First-principles data

r2SCAN+rVV10 run on bare Cu(111), reaction Ru(EtCp)(dmpd) → Ru(dmpd)* + EtCp* (Ru(EtCp)(dmpd) = (2,4-dimethylpentadienyl)(ethylcyclopentadienyl)ruthenium) at a full inhibitor layer of butanethiol (bound by BuSH → C4H9S* + ½ H2; 6.1 per nm²), less one molecule per cell,, 1.48 nm² cell (remark: not checked against measurements; a surface atom is drawn up, over an unknown barrier; from a constrained structure, not a true saddle; its electronic state is in doubt) finished: transition-state energy referenced to the reactants at infinite separation = 4.13 eV, surface reaction barrier starting from the adsorbed state = 4.77 eV, change in transition-state energy due to the inhibitor (inhibited − uninhibited, most favorable site on each) = 4.11 eV
optB88-vdW//r2SCAN+rVV10 run on amorphous SiO2 surface with an OH density of 4.1 nm⁻², reaction C4H7O2* + H2O → nPrCOOH + OH* at a full inhibitor layer of butanoic acid (bound by nPrCOOH + OH* → C4H7O2* + H2O; 3.4 per nm²), 1.45 nm² cell (remark: r2SCAN+rVV10 missed its lab check on layers' densities and losses; one patch of a glass that a learned potential made; the slab has a lower form) finished: reaction energy to the adsorbed products, relative to the separated reactants = -0.82 eV, net reaction energy with reactants and products at infinite separation = 0.56 eV, ΔE, separated reactants → separated products, annealed surface = 0.38 eV, reaction energy for desorption of the gaseous product = 1.38 eV
transition-state theory on r2SCAN+rVV10 run on F-terminated TiN(111) (a full F monolayer on the sites of the next N layer), reaction F* + HfCp(NMe2)3 → NMe2* + Hf(C5H5)F(NMe2)2 (HfCp(NMe2)3 = (cyclopentadienyl)tris(dimethylamido)hafnium), 0.93 nm² cell, gas at 10 Pa (remark: not checked against measurements) finished: kB T² d ln k_des/dT for the gaseous product at 250 °C = 0.62 eV, base-10 logarithm of the Arrhenius A factor for release of the gaseous product from the surface, in s⁻¹, at 250 °C = 18.5, log10 k in s⁻¹ for the product desorption step at 250 °C = 12.5
transition-state theory on rev-vdW-DF2//r2SCAN+rVV10 run on amorphous HfO2 with 6.7 OH per nm², reaction HfCl4 → HfCl3* + Cl* at a full inhibitor layer of pinacolborane (bound by HBpin + H* → BC6H12O2* + H2; 3.3 per nm²), 1.19 nm² cell, gas at 10 Pa (remark: not checked against measurements; from a constrained structure, not a true saddle; one patch of a glass that a learned potential made; the final products' energy is unknown; the top may be a constrained point on the way into the layer; with estimated vibrations) finished: log10 of the net rate per site in s⁻¹ at 150 °C, ignoring competing reactions = -37.8, log10 of the net rate per site in s⁻¹ at 250 °C, ignoring competing reactions = -30.8, log10 of the net rate per site in s⁻¹ at 350 °C, ignoring competing reactions = -26.0
r2SCAN+rVV10 run on Ru(0001) (clean surface), bis(ethylcyclopentadienyl)ruthenium adsorbed on a full inhibitor layer of octylphosphonic acid (bound by OctPO3H2 → PC8H18O3* + ½ H2; 5.7 per nm²), less one molecule per cell,, 1.57 nm² cell (remark: not checked against measurements; the reference layer relaxed to a lower form) finished: molecular E_ads, negative for exothermic adsorption = -0.62 eV
transition-state theory on optB88-vdW//r2SCAN+rVV10 run on W(110) (clean surface), reaction WOCl4 → WOCl3* + Cl* at a full inhibitor layer of aniline (bound by aniline → C6H6N* + ½ H2; 2.7 per nm²), 1.48 nm² cell, gas at 10 Pa (remark: not checked against measurements; each molecule is taken to wait as the bound ion; from a constrained structure, not a true saddle; with estimated vibrations) finished: log10 kr (reverse reaction, kr in s⁻¹) at 400 °C = 9.4
transition-state theory on optB88-vdW//r2SCAN+rVV10 run on β-Si3N4(0001) with 6.0 OH and 6.0 NH per nm², carrying the product of O-H* + Mo(NtBu)2(NMe2)2 → O-Mo(NtBu)2(NMe2)* + HNMe2, H2 adsorbed, 1.50 nm² cell, gas at 10 Pa (remark: not checked against measurements; the precursor's own reaction is doubtful; the slab has a lower form) finished: lg θeq for molecular adsorption at 250 °C, with no reactions considered = -7.5
r2SCAN+rVV10 run on amorphous WO3 with 4.1 OH per nm² (a model of tungsten's native oxide), reaction [C2H5O]* + MoCl5 → Cl* + [C2H5O]MoCl4 at a full inhibitor layer of ethanol (bound by EtOH + OH* → C2H5O* + H2O; 3.4 per nm²), less one molecule per cell,, 1.46 nm² cell (remark: not checked against measurements; one patch of a glass that a learned potential made) finished: reaction energy to the adsorbed products, relative to the separated reactants = -0.72 eV, net reaction energy with reactants and products at infinite separation = 0.07 eV